Computed values

Within TPSS, Cs2PbGeI6 (space group P4/m) (remark: doubtful: it includes the strain energy of another functional's geometry) is found to have an energy of mixing from CsPbI3 and CsGeI3 in the P4/mbm structure of 8.348 meV/atom.
Within PBE+U, a neutral Sc vacancy in Cu2InScO4 (space group P-3m1) (32-atom cell) is found to have a net spin moment of the cell of 3 μB and a largest spin moment on one atom of 0.239 μB.
CdSnMoO6(11-20) surface (space group P312) (5.3 Å thick film) was studied in HSE06@PBE, where its ionization potential equals 8.8 eV.
ordered GeS0.2Te0.8(010) surface (space group Cm) (8.3 Å thick film) was studied in HSE06@PBE, where its ionization potential equals 5.1 eV.
Within DFT (PBEsol), neutral Ta on the Sc site in ScTaO4 (space group Pc) (vs. pure elements, 24 atoms/cell) is found to have a formation energy of 3.7 eV.
Neutral H in an interstitial position in Ge3C (space group P3m1) (36-atom supercell, C-rich conditions) was studied in PET-OMAD-S (machine-learned potential), where its formation energy equals 0.2 eV.
The (11-20) surface of CaHfO2F2 (space group R3m) (7.4 Å film) was studied in DFT (PBEsol), where its surface energy equals 0.9 J/m².
The (010) surface of In2GaSb2Bi (space group Imm2) (9.2 Å film) was studied in DFT (PBEsol), where its ionization potential equals 4.3 eV.
Within DFT (PBE), ordered W0.25Mo0.75Co (space group P-6m2) (remark: doubtful) is found to have a density of states within about 0.4 eV of the Fermi level of 1.144 states/eV per atom and a largest spin moment on one atom of 0.555 μB.
Within HSE06@PBE, NbNO(110) surface (space group I4_1md) (4.2 Å thick film) is found to have an ionization potential of 6.5 eV.
Within DFT (PBE), ZrNb3C4 (space group R-3m) is found to have a density of states within about 0.2 eV of the Fermi level of 0.332 states/eV per atom.
Mg2ZnO3 (space group Immm) was studied in DFT-LDA (remark: doubtful: it includes the strain energy of another functional's geometry), where its formation energy equals -2.4 eV per atom.